{"compound": "thermal ALD of Rh on Rh(211) from Rh(CH2CHCHCH2)Cp, then CH3OH", "system": "doses: 10 Pa for 2 s then 100 Pa for 10 s, with 5 s purges", "method": "a mean-field microkinetic model on optB88-vdW//rev-vdW-DF2 (worse than guessing on published processes)", "remark": "this model missed its lab check; every site acts as a step edge in the model; the precursor already loosens a ligand as it lands; the model has no sink for the precursor's carbon, so any that stays limits growth; no growth of Rh, with solid C favoured; that may be false, as this functional puts deposition too far uphill", "net Rh GPC at 100 °C [atoms/nm²]": 0.00, "net Rh GPC at 200 °C [atoms/nm²]": 0.00, "net Rh GPC at 300 °C [atoms/nm²]": 0.00, "net Rh GPC at 400 °C [atoms/nm²]": 0.057}